Formula  System  Theory  Remark  Result
Zn in the Σ5 (001) twist grain boundary of BCC Mo  one solute atom per 0.99 nm²  DFT (PBEsol)  the same calculation in r2SCAN missed its lab check  segregation energy from a substitutional site in bulk Mo (negative if bound) (most stable site) -0.48 eV
Al at the coincidence-site interface joining Mo(110) to TiN(001)  most stable interstitial site, one solute atom per 0.84 nm², matched at 12:10 surface cells, rotated by 26.2°, TiN strained by -1.9% and -4.1%  r2SCAN meta-GGA  not checked against measurements; an idealized interface, with no sites tried inside the TiN  segregation energy from a substitutional site in bulk Mo (negative if bound) 0.08 eV